First-principles data

| Crystal | System | Method | Remark | Result |
|---|---|---|---|---|
| β-Si3N4(0001) (NH2: 6.0/nm², NH: 6.0/nm²) | reaction N-Ti(NH2)(NMe2)2* + NH3 → N-Ti(NH2)2(NMe2)* + HNMe2 (co-reactant's ligand exchange; following N-H* + Ti(NMe2)4 → N-Ti(NMe2)3* + HNMe2 and then N-Ti(NMe2)3* + NH3 → N-Ti(NH2)(NMe2)2* + HNMe2; the grafted Ti is bonded to one NH of the surface), 1.50 nm² cell | HSE06-D3(BJ)//r2SCAN+rVV10 | r2SCAN+rVV10 missed its lab check on barriers | intrinsic activation energy (adsorbed state to transition state) 1.02 eV; ΔE‡ relative to separated reactants 0.69 eV; activation barrier for the reverse reaction, starting from the adsorbed products 0.33 eV; overall energy barrier including desorption (largest rise from any state to a subsequent one) 1.02 eV |
| otherwise H-covered AlN(0001) | reaction C2H5* → H* + C2H4(g) (β-hydride elimination; the group's β H atom goes to a surface Al atom that is two bonds from its site) at two neighbouring top atoms (Al-C2H5 and Al-H), H on three top atoms in four, 1.00 nm² cell | rev-vdW-DF2//r2SCAN+rVV10 | not checked against measurements | E_act 0.92 eV; Ea,rev (from adsorbed products) 0.02 eV; overall energy barrier including desorption (largest rise from any state to a later one) 1.87 eV |
| bare In0.5Ga0.5As(110) | etch step *GaBr2 + Br2(g) → *GaBr2-Br + Br (on 1 As), where Br is shared with In (Br2 splitting its Br-Br bond; once the site has reacted with 2 Br2), 1.46 nm² cell | rev-vdW-DF2//r2SCAN+rVV10 | not checked against measurements; a barrierless path may exist; a higher saddle may lie on the way; a lower path may exist; the alloy is an ordered stand-in; the reference surface relaxed to a lower form; the saddle covers only a later part of the step | barrier height measured from the initial state of the reaction path 0.66 eV; energy of the transition state relative to the isolated reactants -1.95 eV |
| amorphous SiO2 with 4.1 F/nm² | etch step (*O)3SiF + Cl2(g) → (*O)2SiClF + *OCl (Cl2 breaking the Si-O back bond), at a site where one Si atom starts bonded to F at 1.56, O at 1.61, O at 1.62, O at 1.63 Å, 1.45 nm² cell | ωB97M-V//r2SCAN+rVV10 | r2SCAN+rVV10 missed its lab check on barriers; a lower path may exist; a spin crossing wasn't calculated; one patch of a glass that a learned potential made; one site of one small amorphous model; the surface is metastable, as it has a lower form | barrier height measured from the adsorbed state 4.03 eV; energy of the transition state relative to the isolated reactants 3.65 eV; backward reaction barrier 3.34 eV; overall activation barrier (maximum energy increase from any state to a subsequent one) 4.03 eV |
| fluorinated (0001)-oriented alpha-phase Al2O3, fluorine areal density 15.3×10¹⁴ cm⁻² | ligand transfer F* + B(CH3)3 → CH3* + BF(CH3)2, which hands CH3 to a top Al atom (originally bonded to 3 O and 3 F), 1.37 nm² cell | HSE06-D3(BJ)//r2SCAN+rVV10 | r2SCAN+rVV10 missed its lab check on barriers; a surface atom is also pulled from its site | barrier height measured from the adsorbed state 2.92 eV; energy of the transition state relative to the isolated reactants 2.56 eV; reverse activation barrier relative to the adsorbed products 0.56 eV |
| hydrogen-terminated germanium (111) with one Ge-H bond per top-layer atom | etch step (*Ge)GeH2(OH) → *GeH + GeH(OH)(g) (GeH(OH) leaving), 1.25 nm² cell | HSE06-D3(BJ)//r2SCAN+rVV10 with a CCSD(T) cluster correction | r2SCAN+rVV10 missed its lab check on barriers | forward barrier height ΔE‡ 1.81 eV; overall energy barrier (largest increase from any state to a subsequent one, including desorption) 1.81 eV |
| amorphous Y2Si2O7 | reaction Si-O + HF → Si-F + H-O of one molecule with one Si-O bond, mean over 2 typical bonds | rev-vdW-DF2 on r2SCAN+rVV10 geometries | barely checked against measurements; a learned potential made the glass; probably about 0.2 eV too low, to judge by coupled cluster on molecules; the search is unsure in glasses with a metal; many such bonds gave no path; at some sites a higher saddle may lie on the way; at some sites it includes the molecule's move from another atom, where it may react more easily; at some sites the H passes by way of another atom | activation energy Ea from the lowest-energy pre-reaction state at the bond 1.26 eV |
| 4H-SiC (11-20) surface with the remaining sites H-covered | reaction C2H4(g) → C2H4* (addition to dangling bonds; one C atom bonds to each site) at two top atoms that face each other across a trough (bare Si and bare C), 1.07 nm² cell | r2SCAN+rVV10 | this method missed its lab check on barriers; no saddle was found | forward barrier from the beginning of the reaction path 0.00 eV |
| otherwise H-terminated diamond(001)-(2×1) surface | reaction B(CH3)3(g) → B(CH3)2* + CH3* (dissociative adsorption) at the two atoms of one dimer (bare C and bare C), 1.01 nm² cell | HSE06-D3(BJ)//r2SCAN+rVV10 | r2SCAN+rVV10 missed its lab check on barriers | ΔE‡ (from the adsorbed state) 0.63 eV; apparent activation energy (TS relative to the separated reactants) 0.25 eV; backward reaction barrier 2.69 eV; effective energy barrier (largest climb from any state to any later state on the path) 0.63 eV |
| clean InSb(110) | reaction Zn(CH3)2(g) → ZnCH3* + CH3* (dissociative adsorption; ZnCH3 goes to the Sb atom and CH3 to the In atom) at two bonded surface atoms (bare In and bare Sb), 1.80 nm² cell | rev-vdW-DF2//r2SCAN+rVV10 | r2SCAN+rVV10 missed its lab check on barriers; a lower path may exist | ΔE‡ (from the adsorbed state) 0.60 eV; apparent activation energy (TS relative to the separated reactants) 0.09 eV; backward reaction barrier 0.74 eV; effective energy barrier (largest climb from any state to any later state on the path) 0.60 eV |
| amorphous Si2N2O with 1.7 NH2, 3.4 OH and 3.4 NH per nm² | etch step (*NH)2(*O)SiF + HF(g) → (*NH)(*O)SiF2 + *NH2 (HF breaking the Si-N back bond, with a neighbouring group of the surface as the proton's relay), at a site where one Si atom starts bonded to F at 1.59, O at 1.64, N at 1.69, N at 1.71 Å, 1.18 nm² cell | ωB97M-V//r2SCAN+rVV10 | r2SCAN+rVV10 missed its lab check on barriers; its edge-sharing tetrahedra may be unusually reactive; one patch of a glass that a learned potential made; one site of one small amorphous model; the surface is metastable, as it has a lower form | barrier height measured from the adsorbed state 1.30 eV; energy of the transition state relative to the isolated reactants 0.50 eV; backward reaction barrier 1.79 eV; overall activation barrier (maximum energy increase from any state to a subsequent one) 1.30 eV |
| bare monoclinic HfO2(-111) | reaction AlMe2(OiPr) → AlMe(OiPr)* + Me* (dissociative adsorption), 1.31 nm² cell | rev-vdW-DF2//r2SCAN+rVV10 | r2SCAN+rVV10 missed its lab check on barriers; a lower path may exist | intrinsic activation energy (adsorbed state to transition state) 0.62 eV; ΔE‡ relative to separated reactants -2.43 eV; ΔE‡_rev 0.24 eV |
| hydrogenated amorphous silicon, with 10% H (modelled as H12Si108) | reaction Si-H + NH3 → Si-NH2 + H2 of one molecule with one Si-H bond, at one 1.5 Å bond picked as typical, with the attacked Si bonded to H at 1.50, Si at 2.30, Si at 2.32 and Si at 2.32 Å, and the leaving H to 1 Si | rev-vdW-DF2 on r2SCAN+rVV10 geometries | barely checked against measurements; a learned potential made the glass; other bonds change too; probably about 0.2 eV too low, to judge by coupled cluster on molecules; the highest of 2 saddles; includes the molecule's move from another atom, where it may react more easily | activation energy Ea from the lowest-energy pre-reaction state at the bond 1.41 eV |
| Si(001)-(2×1) with all other surface sites capped by H | reaction GeH3Cl(g) → GeH3* + Cl* (dissociative adsorption) at neighbouring atoms of two dimers in one row (bare Si and bare Si), 2.36 nm² cell | r2SCAN+rVV10 | this method missed its lab check on barriers | ΔE‡ (from the adsorbed state) 0.15 eV; apparent activation energy (TS relative to the separated reactants) -0.28 eV; backward reaction barrier 2.66 eV; effective energy barrier (largest climb from any state to any later state on the path) 0.15 eV |
| clean SrO-terminated (001) surface of tetragonal SrTiO3 | etch step CH2F2(g) → CH2F (on 1 O and 1 Sr) + F (on 2 Sr), with the surface's Ti-O and Sr-O parted (CH2F2 breaking its C-F bond), 1.21 nm² cell | r2SCAN+rVV10 | not checked against measurements | barrier height measured from the adsorbed state 1.87 eV; energy of the transition state relative to the isolated reactants 1.32 eV; backward reaction barrier 3.69 eV |
| hydroxylated anatase TiO2(001) (4.7 terminal OH nm⁻²) | reaction O-Ti(NMe2)3* → O-Ti(NMe2)(NMeCH2)* + HNMe2 (hydrogen transfer between ligands; following O-H* + Ti(NMe2)4 → O-Ti(NMe2)3* + HNMe2; the grafted Ti is bonded to one O of the surface), 1.28 nm² cell | r2SCAN+rVV10 | not checked against measurements; the starting surface has a lower form | E_act 1.62 eV; Ea,rev (from adsorbed products) 0.61 eV |